Simulation summary

Crystal	Space group	Case	Functional	Remark	Substitution energy [eV]
In$_{4}$Se$_{3}$S	No. 44	substitutional Sb impurity at the Se site (Sb$_\text{Se}$) (site 1 of 3), substituted fraction x = 1/12	HSE06+D3(BJ)	-	2.42
Sc-Co-Zn compound Sc$_{4}$Co$_{3}$Zn	No. 123	substitutional Cd impurity at the Zn site (Cd$_\text{Zn}$), substituted fraction x = 1/4	DFT (PBEsol)	-	0.21
In4AlAs3Sb2	R3m	Se substituting for Sb (next to 4 In), 1 in 8	DFT (PBEsol)	-	-0.56
KBiSeTe	No. 160	substitutional Sb impurity at the Se site (Sb$_\text{Se}$), substituted fraction x = 1/7	PBEsol+D3	doubtful: it includes the strain energy of another functional's geometry	2.26
Ba-Mg-Al compound Ba$_{2}$Mg$_{3}$Al	No. 166	substitutional Sn impurity at the Al site (Sn$_\text{Al}$), substituted fraction x = 1/4	hybrid DFT (HSE06)	doubtful: it includes the strain energy of another functional's geometry	-1.20
GeSe2	I-42d	Si substituting for Ge, 1 in 16	hybrid DFT (HSE06)	-	-0.58
Ba5Ga5Sn	P-6m2	Y substituting for Ba (14-fold site), 1 in 15	PET-OMAD-S (machine-learned potential)	-	0.06
V-Mo-Mn compound V$_{2}$MoMn	No. 123	substitutional Fe impurity at the Mn site (Fe$_\text{Mn}$), substituted fraction x = 1/8	PET-OMat-S (machine-learned potential)	-	0.12
tin platinum selenide (Sn$_{2}$PtSe$_{6}$)	No. 12	substitutional P impurity at the Se site (P$_\text{Se}$) (next to 1 Pt and 2 Sn), substituted fraction x = 1/18	rVV10	-	0.99
calcium gallium aluminum sulfide (CaGaAlS$_{4}$)	No. 15	substitutional Co impurity at the Ga site (Co$_\text{Ga}$), substituted fraction x = 1/6	DFT (r2SCAN)	-	1.78
Ti3TaIn2C2	P3m1	W substituting for Ta, 1 in 4	PET-MAD-S 1.6 (machine-learned potential)	-	1.06
barium copper selenide (BaCu$_{4}$Se$_{3}$)	No. 63	substitutional Cl impurity at the Se site (Cl$_\text{Se}$) (6-fold site), substituted fraction x = 1/12	DFT (r2SCAN)	-	0.29
Pd-Au compound PdAu	No. 166	substitutional Hg impurity at the Au site (Hg$_\text{Au}$), substituted fraction x = 1/16	DFT (PBEsol)	doubtful	-0.28
Mo2VSnS8	P3m1	Bi substituting for Mo (site 1 of 2), 1 in 6	hybrid DFT (HSE06)	doubtful: it includes the strain energy of another functional's geometry	4.90
A15 Mo$_{3}$Ge	No. 223	substitutional Zn impurity at the Mo site (Zn$_\text{Mo}$), substituted fraction x = 1/24	SevenNet-0 (machine-learned potential)	-	0.73
Mg-Ag-In compound Mg$_{4}$Ag$_{3}$In	No. 123	substitutional Ga impurity at the In site (Ga$_\text{In}$), substituted fraction x = 1/4	DFT (LDA)	doubtful: it includes the strain energy of another functional's geometry	-0.03
GeSb2Te4	R3m	Ag substituting for Sb (site 2 of 2), 1 in 8	hybrid DFT (HSE06)	doubtful: it includes the strain energy of another functional's geometry	0.41
KCaCl$_{3}$ (potassium calcium chloride)	No. 63	substitutional Sr impurity at the Ca site (Sr$_\text{Ca}$), substituted fraction x = 1/6	r2SCAN+D3(BJ)	doubtful: it includes the strain energy of another functional's geometry	-0.05
GaBP$_{2}$	No. 26	substitutional Hg impurity at the Ga site (Hg$_\text{Ga}$), substituted fraction x = 1/8	DFT (LDA)	doubtful: it includes the strain energy of another functional's geometry	1.35
Zr$_{2}$TiCN$_{2}$	No. 156	substitutional Ta impurity at the Zr site (Ta$_\text{Zr}$) (next to 3 C and 3 N), substituted fraction x = 1/8	PET-OMat-S (machine-learned potential)	-	0.90
BaTiO$_{3}$ (BTO)	No. 20	substitutional Sc impurity at the Ti site (Sc$_\text{Ti}$) (site 2 of 2), substituted fraction x = 1/6	DFT (r2SCAN)	doubtful	1.73
B20 nickel monosilicide	-	substitutional Au impurity at the Si site (Au$_\text{Si}$), substituted fraction x = 1/16	AM05	doubtful: it includes the strain energy of another functional's geometry	0.03
Ba-Pt-Zn-In compound BaPtZnIn	No. 160	substitutional Fe impurity at the Pt site (Fe$_\text{Pt}$), substituted fraction x = 1/8	DFT (PBEsol)	-	2.58
iron titanium silicide (Fe$_{4}$TiSi$_{3}$)	No. 123	substitutional Sn impurity at the Si site (Sn$_\text{Si}$) (site 1 of 3), substituted fraction x = 1/12	DFT (PBEsol)	-	2.95